DFT results

## amorphous InGaZnO4, In atom (bonded to 5 O; 3.99 Å from the defect) at interstitial H (charge +1; as a hydroxyl; nearest metals Zn at 2.2 Å, Zn at 2.4 Å, Zn at 2.7 Å, In at 2.7 Å and In at 2.9 Å)
HSE06 on r2SCAN geometries results
remark: such values missed their lab check, which had only other elements; a learned potential made the glass
¹¹⁵In C_Q: 281 MHz